| Compound | Symmetry | Theory | Result |
|---|---|---|---|
| trigonal Ag2 Ca1 Se2 | P$\bar{3}$m1 | revTPSS | theoretical lowest direct band-gap energy E$_{dir}$ 0.672 eV |
| hexagonal As1 C2 Ga1 Mo4 | P$\bar{6}$m2 | r2SCAN | ΔH$_{f}$ -0.12 eV per atom |
| tetragonal Ca1 Sr1 Te6 | P$\bar{4}$ | TASK | theoretical lowest direct band-gap energy E$_{dir}$ 1.293 eV |
| hexagonal Nb1 Se1 | P$\bar{6}$m2 | HSE06 | V/N 17.4 A^3/atom |